RuCuZn₂ in P4/mmm by r2SCAN → volume 12.9 Å^3/atom
ZrNi6Sn in P4/mmm by r2SCAN → volume 12.7 Å^3/atom